First-principles data

| crystal | space group | case | theory | n (film, λ = 633 nm) | film extinction coefficient at 633 nm |
|---|---|---|---|---|---|
| Sr4Cu2O7 | P21/c | gap: G0W0, wavelength: 633, pitch: 285, height: 316 | r2SCAN+rVV10 with the gap of G0W0@r2SCAN, with independent particles | 3.29 | 0.00 |
| Pb2ZrTiO6 | No. 99 | gap: own, wavelength: 633, pitch: 285, height: 316 | r2SCAN, with independent particles | 2.54 | 0.00 |